Relaxed structures from a DFT study of S on C's site at the Si core of the Lomer edge dislocation in SiC (F-43m)

They can include metastable forms and reference structures, such as a clean host or a free molecule. Learned potentials proposed many of the starting structures, and made any amorphous part.

The defect in the dipole's cell (C279SSi280), relaxed in r2SCAN:
560
Lattice="15.3561 -15.482 -1.5404 15.3562 15.482 1.5401 0 0 12.3218" pbc="T T T"
Si 15.293 -13.829 -0.003
C 13.906 -12.654 0
C 16.948 -12.734 -0.004
Si 15.74 -9.394 -0.003
Si 18.812 -9.436 -0.012
Si 12.735 -9.318 0
Si 9.727 -9.205 0
C 14.275 -8.263 0
C 17.312 -8.302 -0.001
C 20.411 -8.322 -0.015
C 8.187 -8.193 0
C 11.269 -8.205 0
Si 6.649 -5.161 0
Si 9.727 -5.161 0
Si 12.738 -5.071 0
Si 15.735 -4.987 0
Si 18.819 -4.936 -0.001
Si 21.964 -4.863 -0.004
Si 25.119 -4.869 -0.001
C 8.188 -4.176 0
C 5.177 -4.058 0
C 11.199 -4.059 0
C 14.169 -3.909 0
C 17.218 -3.858 0
C 20.341 -3.786 0
C 26.745 -3.789 0
C 23.544 -3.688 0
Si 7.04 -1.041 -0.002
Si 9.345 -1.043 -0.001
Si 4.169 -0.688 -0.003
Si 12.216 -0.688 -0.003
Si 1.11 -0.595 -0.004
Si 15.259 -0.586 -0.001
Si 18.357 -0.514 0
Si 28.724 -0.519 -0.001
Si 21.548 -0.361 0
Si 25.532 -0.363 0
Si 6.623 6.142 1.304
C 15.055 -14.913 1.54
Si 14.057 -11.568 1.54
Si 17.071 -11.649 1.54
C 18.713 -10.559 1.541
C 15.645 -10.488 1.54
C 12.67 -10.372 1.54
Si 8.187 -7.181 1.541
Si 11.273 -7.185 1.54
Si 14.288 -7.194 1.54
Si 17.328 -7.19 1.54
Si 20.433 -7.179 1.54
Si 23.545 -7.187 1.541
C 6.64 -6.175 1.54
C 9.734 -6.175 1.54
C 12.779 -6.117 1.54
C 15.791 -6.082 1.54
C 18.867 -6.069 1.54
C 21.988 -6.027 1.54
Si 8.189 -3.175 1.54
Si 5.251 -3.018 1.54
Si 11.13 -3.018 1.54
Si 14.05 -2.825 1.539
Si 17.101 -2.757 1.54
Si 20.256 -2.663 1.54
Si 26.826 -2.666 1.54
Si 23.541 -2.533 1.54
C 9.606 -2.05 1.54
C 6.772 -2.047 1.54
C 3.925 -1.763 1.539
C 12.455 -1.765 1.538
C 15.472 -1.672 1.54
C 18.563 -1.61 1.54
C 28.521 -1.614 1.54
C 21.772 -1.477 1.54
C 25.312 -1.478 1.54
Si 6.216 1.411 1.535
Si 10.199 1.406 1.532
Si 3.001 1.564 1.529
Si 13.35 1.589 1.537
Si 16.425 1.659 1.54
Si 19.44 1.758 1.54
Si 27.64 1.757 1.54
Si 22.253 2.087 1.54
Si 24.828 2.087 1.54
C 8.231 2.367 1.516
C 4.741 2.62 1.519
C 11.623 2.647 1.535
C 14.774 2.755 1.54
C 17.819 2.83 1.54
C 26.382 3.049 1.54
C 20.7 3.05 1.541
C 23.541 3.325 1.54
Si 9.769 5.946 1.531
Si 12.909 6.04 1.538
Si 15.985 6.085 1.54
Si 18.993 6.163 1.54
Si 22.001 6.276 1.54
C 8.208 7.139 1.525
C 11.3 7.127 1.54
C 14.418 7.178 1.54
C 17.454 7.219 1.54
C 20.46 7.277 1.54
Si 18.995 10.41 1.54
Si 12.906 10.533 1.54
Si 15.995 10.491 1.54
C 14.511 11.619 1.54
C 17.564 11.574 1.539
Si 15.294 -13.829 3.083
C 13.906 -12.654 3.081
C 16.948 -12.734 3.085
Si 15.741 -9.394 3.083
Si 18.812 -9.436 3.093
Si 12.735 -9.318 3.081
Si 9.727 -9.205 3.081
C 14.275 -8.263 3.081
C 17.312 -8.302 3.081
C 20.412 -8.322 3.095
C 8.187 -8.193 3.081
C 11.269 -8.205 3.081
Si 6.649 -5.161 3.081
Si 9.728 -5.16 3.081
Si 12.738 -5.071 3.081
Si 15.735 -4.987 3.081
Si 18.819 -4.936 3.081
Si 21.965 -4.863 3.084
Si 25.119 -4.869 3.082
C 8.188 -4.175 3.081
C 5.178 -4.058 3.081
C 11.199 -4.058 3.081
C 14.169 -3.908 3.081
C 17.218 -3.858 3.081
C 20.341 -3.786 3.081
C 26.745 -3.789 3.081
C 23.544 -3.688 3.081
Si 7.041 -1.042 3.08
Si 9.348 -1.044 3.081
Si 4.163 -0.691 3.08
Si 12.219 -0.691 3.081
Si 1.106 -0.598 3.08
Si 15.261 -0.587 3.081
Si 18.358 -0.514 3.081
Si 28.722 -0.52 3.08
Si 21.548 -0.361 3.081
Si 25.532 -0.363 3.081
C 5.889 0.371 3.081
C 10.505 0.36 3.081
C 2.779 0.498 3.081
C 13.591 0.509 3.08
C 16.672 0.575 3.08
C 19.764 0.674 3.081
C 27.32 0.672 3.08
C 22.724 1.071 3.081
C 24.359 1.07 3.081
Si 8.495 3.353 3.082
Si 4.629 3.592 3.08
Si 11.518 3.743 3.08
Si 14.623 3.845 3.081
Si 17.661 3.917 3.08
Si 20.608 4.101 3.081
Si 26.472 4.101 3.08
Si 23.541 4.289 3.081
S 6.612 4.762 3.08
C 9.821 4.767 3.081
C 12.988 4.922 3.081
C 16.073 4.994 3.08
C 19.055 5.11 3.081
C 22.012 5.272 3.081
C 25.071 5.272 3.081
Si 11.292 8.276 3.081
Si 14.404 8.288 3.081
Si 17.442 8.286 3.081
Si 20.458 8.296 3.081
C 12.859 9.406 3.081
C 15.94 9.4 3.081
C 18.952 9.365 3.081
C 9.741 9.451 3.081
Si 14.626 12.719 3.08
Si 17.684 12.655 3.08
C 16.257 13.804 3.079
C 15.058 -14.912 4.622
Si 14.069 -11.566 4.621
Si 17.112 -11.637 4.624
C 18.756 -10.561 4.622
C 15.661 -10.49 4.621
C 12.676 -10.373 4.621
Si 8.187 -7.182 4.621
Si 11.273 -7.185 4.621
Si 14.288 -7.194 4.622
Si 17.323 -7.188 4.624
Si 20.424 -7.172 4.645
Si 23.555 -7.178 4.645
C 6.64 -6.175 4.621
C 9.734 -6.175 4.621
C 12.779 -6.117 4.621
C 15.789 -6.081 4.621
C 18.861 -6.061 4.626
C 21.988 -6.023 4.626
Si 8.189 -3.175 4.622
Si 5.251 -3.018 4.622
Si 11.13 -3.017 4.621
Si 14.05 -2.825 4.622
Si 17.1 -2.757 4.621
Si 20.257 -2.662 4.622
Si 26.827 -2.665 4.621
Si 23.54 -2.532 4.622
C 6.772 -2.047 4.621
C 9.606 -2.05 4.622
C 3.925 -1.763 4.622
C 12.455 -1.765 4.623
C 15.471 -1.672 4.621
C 18.562 -1.61 4.621
C 28.522 -1.613 4.621
C 21.772 -1.476 4.621
C 25.313 -1.478 4.621
Si 6.217 1.412 4.626
Si 10.199 1.406 4.63
Si 3.001 1.564 4.632
Si 13.35 1.589 4.624
Si 16.425 1.659 4.621
Si 19.44 1.758 4.621
Si 27.64 1.757 4.621
Si 22.253 2.087 4.621
Si 24.828 2.087 4.621
C 8.231 2.366 4.646
C 4.742 2.621 4.643
C 11.622 2.647 4.625
C 14.774 2.755 4.62
C 17.819 2.83 4.621
C 26.382 3.049 4.621
C 20.7 3.05 4.621
C 23.542 3.325 4.621
Si 9.769 5.946 4.631
Si 12.91 6.04 4.623
Si 15.985 6.085 4.621
Si 18.993 6.163 4.621
Si 22.001 6.276 4.621
C 8.209 7.14 4.636
C 11.3 7.127 4.621
C 14.418 7.179 4.621
C 17.454 7.219 4.621
C 20.46 7.277 4.621
Si 18.995 10.41 4.621
Si 12.906 10.533 4.621
Si 15.995 10.491 4.621
C 14.511 11.619 4.621
C 17.563 11.574 4.621
Si 6.624 6.142 4.857
Si 15.307 -13.823 6.161
C 13.913 -12.653 6.161
C 16.965 -12.728 6.161
Si 15.746 -9.394 6.161
Si 18.824 -9.434 6.167
Si 12.737 -9.318 6.161
Si 9.728 -9.206 6.161
C 14.276 -8.264 6.161
C 17.313 -8.302 6.161
C 20.428 -8.345 6.166
C 8.187 -8.193 6.161
C 11.27 -8.206 6.161
Si 6.649 -5.161 6.161
Si 9.727 -5.161 6.161
Si 12.738 -5.071 6.162
Si 15.734 -4.986 6.162
Si 18.817 -4.933 6.166
Si 21.964 -4.862 6.165
Si 25.122 -4.866 6.166
C 8.188 -4.176 6.162
C 5.178 -4.058 6.162
C 11.199 -4.059 6.161
C 14.169 -3.908 6.162
C 17.216 -3.856 6.162
C 20.34 -3.784 6.163
C 26.748 -3.786 6.162
C 23.545 -3.685 6.163
Si 7.04 -1.041 6.163
Si 9.345 -1.043 6.163
Si 4.169 -0.688 6.164
Si 12.216 -0.688 6.165
Si 1.11 -0.595 6.165
Si 15.258 -0.586 6.162
Si 18.356 -0.513 6.161
Si 28.724 -0.519 6.162
Si 21.548 -0.36 6.161
Si 25.533 -0.363 6.161
C 5.891 0.371 6.165
C 10.5 0.363 6.169
C 2.784 0.499 6.169
C 13.589 0.51 6.163
C 16.67 0.575 6.161
C 19.764 0.674 6.161
C 27.322 0.673 6.161
C 22.724 1.072 6.161
C 24.36 1.071 6.161
Si 8.208 3.57 6.169
Si 4.893 3.76 6.173
Si 11.482 3.754 6.164
Si 14.612 3.846 6.161
Si 17.658 3.917 6.161
Si 20.608 4.101 6.161
Si 26.476 4.101 6.161
Si 23.542 4.289 6.161
C 6.595 4.789 6.18
C 9.783 4.781 6.163
C 12.974 4.922 6.161
C 16.067 4.993 6.161
C 19.053 5.109 6.161
C 22.012 5.272 6.161
C 25.073 5.271 6.161
Si 11.297 8.278 6.164
Si 14.404 8.288 6.162
Si 17.443 8.286 6.161
Si 20.458 8.296 6.161
C 12.861 9.407 6.161
C 15.941 9.4 6.161
C 18.952 9.365 6.161
C 9.747 9.459 6.167
Si 14.627 12.719 6.162
Si 17.684 12.655 6.162
C 16.257 13.804 6.163
C 15.064 -14.909 7.701
Si 14.072 -11.565 7.701
Si 17.121 -11.634 7.701
C 18.759 -10.561 7.701
C 15.664 -10.49 7.701
C 12.677 -10.374 7.701
Si 8.188 -7.182 7.701
Si 11.273 -7.185 7.701
Si 14.289 -7.194 7.701
Si 17.327 -7.189 7.701
Si 20.43 -7.192 7.701
Si 23.547 -7.199 7.702
C 6.64 -6.175 7.701
C 9.735 -6.175 7.701
C 12.779 -6.118 7.701
C 15.79 -6.082 7.701
C 18.865 -6.066 7.701
C 21.988 -6.028 7.701
Si 8.189 -3.174 7.702
Si 5.251 -3.017 7.702
Si 11.129 -3.017 7.702
Si 14.048 -2.824 7.702
Si 17.098 -2.755 7.702
Si 20.255 -2.66 7.702
Si 26.829 -2.663 7.702
Si 23.542 -2.53 7.702
C 9.606 -2.05 7.702
C 6.772 -2.048 7.702
C 3.927 -1.762 7.704
C 12.453 -1.764 7.703
C 15.469 -1.671 7.702
C 18.561 -1.608 7.701
C 28.524 -1.612 7.702
C 21.771 -1.475 7.702
C 25.314 -1.476 7.702
Si 6.237 1.439 7.701
Si 10.156 1.431 7.705
Si 3.041 1.594 7.705
Si 13.336 1.594 7.701
Si 16.421 1.66 7.702
Si 19.438 1.758 7.701
Si 27.645 1.758 7.701
Si 22.253 2.087 7.702
Si 24.83 2.087 7.701
C 8.183 2.408 7.701
C 4.778 2.654 7.702
C 11.601 2.653 7.702
C 14.766 2.757 7.701
C 17.816 2.831 7.701
C 20.7 3.05 7.702
C 26.385 3.049 7.701
C 23.542 3.325 7.701
Si 6.621 5.967 7.729
Si 9.757 5.953 7.708
Si 12.904 6.041 7.702
Si 15.983 6.085 7.702
Si 18.993 6.163 7.701
Si 22.001 6.276 7.701
C 8.192 7.117 7.707
C 11.299 7.13 7.702
C 14.416 7.178 7.702
C 17.454 7.219 7.701
C 20.46 7.276 7.701
Si 18.995 10.41 7.702
Si 12.907 10.534 7.702
Si 15.996 10.491 7.702
C 14.512 11.62 7.702
C 17.564 11.574 7.702
Si 15.307 -13.823 9.241
C 13.913 -12.653 9.241
C 16.964 -12.728 9.241
Si 15.746 -9.394 9.241
Si 18.824 -9.434 9.235
Si 12.737 -9.318 9.241
Si 9.728 -9.206 9.241
C 14.276 -8.264 9.241
C 17.313 -8.303 9.241
C 20.428 -8.345 9.236
C 8.187 -8.193 9.242
C 11.27 -8.206 9.241
Si 6.649 -5.162 9.242
Si 9.727 -5.161 9.241
Si 12.738 -5.071 9.241
Si 15.735 -4.986 9.241
Si 18.816 -4.933 9.237
Si 21.964 -4.862 9.237
Si 25.122 -4.866 9.237
C 8.188 -4.176 9.242
C 5.178 -4.059 9.242
C 11.199 -4.059 9.241
C 14.169 -3.909 9.241
C 17.216 -3.856 9.24
C 20.34 -3.784 9.24
C 26.747 -3.787 9.24
C 23.545 -3.685 9.24
Si 7.04 -1.037 9.242
Si 9.342 -1.041 9.242
Si 4.176 -0.68 9.241
Si 12.208 -0.683 9.242
Si 1.119 -0.589 9.242
Si 15.255 -0.584 9.242
Si 18.355 -0.513 9.242
Si 28.728 -0.517 9.241
Si 21.548 -0.36 9.242
Si 25.534 -0.362 9.242
C 5.897 0.38 9.242
C 10.485 0.373 9.242
C 2.796 0.511 9.242
C 13.582 0.513 9.241
C 16.668 0.576 9.242
C 19.763 0.675 9.242
C 27.324 0.673 9.242
C 22.724 1.072 9.242
C 24.361 1.071 9.242
Si 8.193 3.574 9.242
Si 4.903 3.76 9.242
Si 11.47 3.758 9.241
Si 14.609 3.848 9.241
Si 17.657 3.917 9.241
Si 20.607 4.101 9.242
Si 26.477 4.101 9.241
Si 23.542 4.289 9.242
C 6.595 4.784 9.242
C 9.778 4.782 9.242
C 12.97 4.921 9.241
C 16.066 4.993 9.241
C 19.052 5.109 9.242
C 22.012 5.271 9.242
C 25.073 5.271 9.241
Si 11.293 8.279 9.242
Si 14.404 8.288 9.242
Si 17.442 8.286 9.241
Si 20.458 8.296 9.242
C 12.861 9.407 9.242
C 15.941 9.399 9.241
C 18.952 9.364 9.241
C 9.743 9.454 9.242
Si 14.629 12.72 9.243
Si 17.686 12.657 9.243
C 16.26 13.805 9.244
C 15.057 -14.912 10.78
Si 14.069 -11.566 10.781
Si 17.111 -11.637 10.778
C 18.755 -10.561 10.781
C 15.661 -10.49 10.781
C 12.676 -10.373 10.782
Si 8.187 -7.182 10.782
Si 11.273 -7.185 10.781
Si 14.288 -7.194 10.781
Si 17.323 -7.188 10.778
Si 20.424 -7.172 10.757
Si 23.554 -7.179 10.757
C 6.64 -6.175 10.782
C 9.734 -6.175 10.782
C 12.779 -6.118 10.781
C 15.789 -6.082 10.781
C 18.861 -6.061 10.776
C 21.988 -6.023 10.777
Si 8.189 -3.175 10.781
Si 5.251 -3.017 10.781
Si 11.129 -3.017 10.781
Si 14.049 -2.824 10.781
Si 17.099 -2.757 10.781
Si 20.256 -2.662 10.781
Si 26.827 -2.665 10.781
Si 23.54 -2.532 10.781
C 9.606 -2.05 10.781
C 6.772 -2.048 10.781
C 3.926 -1.762 10.779
C 12.453 -1.764 10.78
C 15.47 -1.672 10.781
C 18.562 -1.61 10.781
C 28.523 -1.613 10.781
C 21.771 -1.476 10.782
C 25.313 -1.478 10.782
Si 6.237 1.439 10.782
Si 10.155 1.431 10.779
Si 3.04 1.594 10.779
Si 13.336 1.594 10.782
Si 16.421 1.66 10.781
Si 19.439 1.758 10.782
Si 27.645 1.758 10.781
Si 22.253 2.087 10.782
Si 24.83 2.087 10.782
C 8.182 2.408 10.782
C 4.777 2.654 10.782
C 11.601 2.653 10.78
C 14.766 2.757 10.781
C 17.816 2.831 10.782
C 26.385 3.049 10.782
C 20.7 3.05 10.782
C 23.542 3.325 10.782
Si 6.622 5.967 10.754
Si 9.757 5.953 10.776
Si 12.904 6.041 10.781
Si 15.983 6.085 10.781
Si 18.993 6.163 10.782
Si 22.001 6.276 10.782
C 8.192 7.117 10.776
C 11.299 7.13 10.782
C 14.416 7.178 10.781
C 17.454 7.219 10.782
C 20.46 7.276 10.782
Si 18.995 10.409 10.782
Si 12.907 10.534 10.782
Si 15.996 10.491 10.782
C 14.512 11.619 10.782
C 17.564 11.573 10.782
C 5.89 0.371 12.318
C 10.5 0.363 12.314
C 2.783 0.499 12.313
C 13.589 0.509 12.32
C 16.671 0.575 12.322
C 19.764 0.674 12.322
C 27.321 0.672 12.321
C 22.724 1.071 12.322
C 24.36 1.07 12.322
Si 8.208 3.57 12.314
Si 4.893 3.76 12.311
Si 11.482 3.754 12.319
Si 14.612 3.846 12.321
Si 17.658 3.917 12.322
Si 20.608 4.101 12.322
Si 26.476 4.101 12.322
Si 23.542 4.289 12.322
C 6.595 4.789 12.303
C 9.783 4.781 12.32
C 12.974 4.922 12.321
C 16.067 4.993 12.322
C 19.053 5.109 12.322
C 22.012 5.272 12.322
C 25.073 5.271 12.322
Si 11.297 8.278 12.32
Si 14.404 8.288 12.321
Si 17.443 8.286 12.322
Si 20.458 8.296 12.322
C 12.861 9.407 12.322
C 15.941 9.399 12.322
C 18.952 9.365 12.322
C 9.747 9.459 12.318
Si 14.628 12.719 12.321
Si 17.686 12.657 12.32
C 16.259 13.805 12.32
